Calculated properties

HSE06 gives interstitial O near the interface of Al2SiO5 on GaN(0001) (1.3 Å into the amorphous Al2SiO5 from interface 2, the N face, (000-1), of GaN against Al2SiO5, bonded to 2 Al + 1 Si at charge +2, bonded to 3 Al at charge -2, Fermi level at the VBM of GaN, against O2 molecules) (remark: one site in one model; the defect moves or rebonds away from this site; not checked against measurements) a defect formation energy in charge state +2 of 0.21 eV, a defect formation energy in charge state +1 of -0.37 eV and a defect formation energy in charge state 0 of -0.20 eV. LC-ωPBE-D3(BJ)/SMD//B3LYP-D4 gives In–O bond cleavage in InCl2(H2O)-OIn(OH)2(H2O) (a cluster model of In2O3) by F⁻ in aqueous solution (plus 3 explicit H2O, etchant conc. 1 M, route beginning with attachment of the incoming group to the metal) (remark: this method missed its lab check; the change with temperature is unreliable; the metal has fewer neighbors than in many solids, so may react far more easily than its film; the metal may hold too few waters; ωB97M-V's barriers on metals are below measured ones; forms with a further bridge, which can be much lower, were left out) a log10 of the reaction rate per bond in 1/s from the Eyring equation at 80 °C with 1 M etchant of 6.8. r²SCAN+rVV10 gives the reaction Ga(CH3)3(g) → Ga(CH3)2* + CH3* (dissociative adsorption; Ga(CH3)2 goes to the As atom and CH3 to the Ga atom) at two top atoms that face each other across a trough (bare Ga and bare As) on clean GaAs(110) (1.35 nm² cell) a zero-point vibrational contribution to the energy of reaction, with the separated reactants as the zero of energy and the product as the final state of 0.03 eV. r²SCAN ΔSCF predicts that a Ga atom (with a share of the trapped electrons; neighbours O at 1.91, 1.98, 2.08 and 2.10 Å; nearest metal In at 2.75 Å; 1.63 Å from the defect) at an O vacancy holding one H (charge -1; as H on metal; the missing O was bonded to 1 In and 2 Ga; nearest metals Ga at 1.6 Å, In at 1.7 Å, Ga at 2.1 Å, Ga at 3.2 Å and Ga at 3.8 Å) in amorphous ternary oxide containing indium and gallium in a mole ratio of 1 to 2 (remark: not checked against measurements; a learned potential made the glass; metals trap two of the electrons, and in HSE06 such forms are almost never as stable as charge +1; without the cell's charged background, about 0.2 eV higher per unit of positive charge) has a Ga 2p core-level binding energy shift relative to the Ga average in the defect-free film of -0.29 eV. r2SCAN gives the Zn-Ca pair (Zn_Ga–Ca_Ga) in hexagonal GaN (global-minimum configuration found for each charge state) (remark: the pair may not be bound; not checked against measurements) a relaxation volume at charge -2, Fermi level at the top of the valence band of 13.1 Å3, a relaxation volume of the defect with charge -2, electron chemical potential at the CBM of 1.7 Å3, a linear strain dependence of the formation energy under in-plane biaxial tension on (001), defect charge -2, Fermi level pinned at the valence band edge of -232 meV/%, a lowest slope of formation energy vs. tensile strain among defect orientations, uniaxial stress along [100], charge -2, Fermi level at the valence band maximum of -80 meV/% and a max. dE_f/dε over orientations (uniaxial stress ∥ [100], tensile ε > 0, q = -2, EF = E_VBM) of -74 meV/%. a collision-limit estimate on ωB97M(2)//PBE0-D3(BJ) gives the gas-phase reaction NiCl2(NH3) → NiCl2 + NH3 (remark: not checked against measurements) a log10 of an upper bound on the high-pressure rate constant in s⁻¹ at 200 °C of 2.8, a log10 of an upper bound on the high-pressure rate constant in s⁻¹ at 300 °C of 5.1 and a log10 of an upper bound on the high-pressure rate constant in s⁻¹ at 400 °C of 6.7. HISS gives a Ge dopant on an Al site in α-Al2O3 in No. 167 (total spin moment of 0 μB in the -1 charge state and 1 μB in the -2 charge state) (remark: one charge is never the lowest (negative U); such values missed their lab check) a reorganisation energy λ for q = -1, starting at the q = -2 equilibrium geometry of 1.84 eV, a Huang–Rhys factor S for relaxation in charge state -1 from the geometry of charge state -2 of 55, an effective vibrational quantum ħΩ at charge -1 along the generalized coordinate Q between charge states -1 and -2 of 28 meV, an effective vibrational quantum ħΩ at charge -2 along the generalized coordinate Q between charge states -1 and -2 of 26 meV and a FWHM at 0 K of the luminescence from hole capture by a centre of charge -2 of 0.62 eV. HSE06 predicts that a Co dopant on a Ga site in monoclinic indium gallium zinc oxide (InGaZnO4) in No. 10 (Ga and Zn ordered in rows, charge -1, spin 3/2, about Cs symmetry, nucleus: O with 1 Ga at 1.85 Å, 2 Zn at 1.95 to 2.19 Å and 1 Co at 2.02 Å, 2.02 Å from the atom with the most spin, mean of 2 alike) has a ¹⁷O isotropic hyperfine coupling constant of -13.0 MHz, a ¹⁷O anisotropic HFCC A_aniso (A∥ = A_iso + 2A_aniso) of -2.15 MHz, an electric quadrupole interaction constant eQV_zz/h of O-17 of 3.73 MHz, a η_EFG of 0.81, a N↑ − N↓ in the atom's Voronoi cell of 0.045 electrons and a site-projected net spin of s character (PAW sphere) of 0.004 electrons. r2SCAN gives an O atom (bonded to 2 In and 1 Ga; 2.56 Å from the defect) at an O vacancy (charge +2; the missing O was bonded to 3 In and 1 Ga; nearest metals Ga at 2.0 Å, In at 2.3 Å, In at 2.7 Å, In at 2.8 Å and In at 3.1 Å) in amorphous ternary oxide containing indium and gallium in a mole ratio of 3 to 1 (remark: such values missed their lab check; a learned potential made the glass) a C_Q (e²qQ/h) of ¹⁷O of 6.03 MHz and a quadrupolar asymmetry of 0.44. RPBE ΔSCF on r²SCAN+rVV10 geometries gives an O atom (bonded to S, and to 2 Mo of the surface; one of 2 alike) of intact adsorbed SO2 on clean Mo(110) surface (adsorbed at an areal density of 0.89/nm²) (remark: at best metastable, as a reacted form is lower) an O 1s binding energy (referenced to the Fermi level, calibrated to one measured line) of 530.99 eV. rev-vdW-DF2 predicts that the band of the Si-O stretch of OH bonded to Si (mixed with the bend of OH bonded to Si; the higher in wavenumber of 2 such; one mode per cell) at the reacting site before the step O-H* + O-Ru(C5H5)* → (O)2Ru* + CpH (earlier: RuCp2 binds at O-H and loses Cp as CpH) on a-SiO2 (4.1 OH/nm²) (lateral cell size 1.5 nm²) (remark: such values missed their lab check in r2SCAN+rVV10; one small patch, and a learned potential made the glass) has a harmonic frequency of 1039 1/cm. binary-encounter-Bethe (BEB) theory on G0W0 levels//ωB97X-D3(BJ) predicts that gaseous Mo(CO)4(N2) (name: tetracarbonyl(dinitrogen)molybdenum) (remark: not checked against measurements) has a Maxwellian EII rate coefficient at kT_e = 2 eV of 1e-15 m³/s, a Maxwellian EII rate coefficient at kT_e = 3 eV of 5.9e-15 m³/s, a Maxwellian EII rate coefficient at kT_e = 5 eV of 3e-14 m³/s and a Maxwellian EII rate coefficient at kT_e = 10 eV of 1.4e-13 m³/s. RPBE//rev-vdW-DF2 gives the loss of one H atom from adsorbed CH3CHCHCH2 to the Ir(100) surface, leaving CH2CHCHCH2* and H* (remark: not checked against measurements) a surface reaction energy ΔE, each adsorbate in its own cell of -0.45 eV. r2SCAN predicts that InAlP2(P-4m2):Te_P 1.56%, 3.4×10²⁰ cm⁻³ (ordered alloy, neutral dopants in a periodic supercell, undoped r2SCAN lattice parameters, without SOC) (remark: not checked against measurements) has an εF − εc for rigid undoped-host bands at matched electron concentration of 0.182 eV and a N(EF) of the undoped host with rigid bands filled to the same electron concentration of 3.5e+21 per eV per cm³. rev-vdW-DF2 predicts that AlH2(acac)* on Co(0001) (acac: acetylacetonate) (remark: this method missed its lab check on binding energies; some starts fell apart, so it may be short-lived) has a G_ads (harmonic), 10 Pa, 200 °C of -0.48 eV, a G_ads (harmonic), 10 Pa, 300 °C of -0.17 eV and a G_ads (harmonic), 10 Pa, 400 °C of 0.14 eV. r2SCAN gives C on Ga's site with added H near the interface of Al2O3 on GaN(0001) (3.3 Å into the GaN from interface 1, the Ga face, (0001), of GaN against Al2O3) (remark: one site in one model; the passivant doesn't stay bonded at the defect; not checked against measurements) a binding energy of H (positive for bound) referenced to the H interstitial 5.1 Å deep in GaN, EF at midgap of GaN of 1.77 eV.